- monoclinic CsGaSe2 (space group C2/c, #15): GGA-PBEsol hole mass (harmonic mean over directions) 1.253 m_e, shear modulus (Hill average) 6.87 GPa, Young's modulus (Hill average) 17.64 GPa, Poisson's ratio (Hill average) 0.284, longitudinal speed of sound in a polycrystal 2.249 km/s
- orthorhombic F6HgPb2 (space group Immm, #71): GGA-PBEsol (remark: doubtful) hole mass (harmonic mean over directions) 2.604 m_e
- orthorhombic H6Li2O3S (space group Amm2, #38): rev-vdW-DF2 hole mass (harmonic mean over directions) 1.227 m_e
- monoclinic CsTe2Ti (space group C2/c, #15): r²SCAN (remark: doubtful) hole mass (harmonic mean over directions) 4.410 m_e
- MgSc2MnO6 (space group R-3): GGA-PBEsol hole mass (harmonic mean over directions) 2.218 m_e, shear modulus (Hill average) 84.20 GPa, Young's modulus (Hill average) 211.0 GPa, elastic constant C11 303.5 GPa, elastic constant C12 122.8 GPa, elastic constant C13 63.04 GPa
- orthorhombic Ag2BaHfSe4 (space group I222, #23): DFT-LDA hole mass (harmonic mean over directions) 0.324 m_e
- monoclinic Cd4Cs2KP4Rb (space group C2/m, #12): MS-PBEl hole mass (harmonic mean over directions) 0.120 m_e
- monoclinic ordered Ba0.2Ca0.8Te (space group C2/m, #12): GGA-PBEsol hole mass (harmonic mean over directions) 0.318 m_e
- tetragonal Br2ClIn2K (space group I4/mmm, #139): optB86b-vdW hole mass (harmonic mean over directions) 0.328 m_e
- tetragonal AgIn2PSe2 (space group I-4m2, #119): MS1 (remark: doubtful: the gap is so narrow that the bands may be inverted) hole mass (harmonic mean over directions) 0.111 m_e
- tetragonal BCuHg2S4 (space group I-4, #82): GGA-PBEsol (remark: doubtful: the gap is so narrow that the bands may be inverted) hole mass (harmonic mean over directions) 0.165 m_e
- monoclinic Al4As3InSb2 (space group C2, #5): r²SCAN hole mass (harmonic mean over directions) 0.217 m_e
- orthorhombic OSY (space group Cmce, #64): DFT-LDA hole mass (harmonic mean over directions) 0.587 m_e
- monoclinic Na2O4PdZn (space group P2/m, #10): HSEsol (remark: doubtful) hole mass (harmonic mean over directions) 1.312 m_e
- tetragonal Cl5ILi4Tl2 (space group I-42m, #121): DFT-LDA hole mass (harmonic mean over directions) 1.472 m_e, energy of mixing from Li2TlI3 and Li2TlCl3 in the P-4m2 structure 28.13 meV/atom
- orthorhombic BrClO2Sc2 (space group Pmm2, #25), 2D sheet, 3-layer: rVV10 hole mass (harmonic mean over directions) 1.161 m_e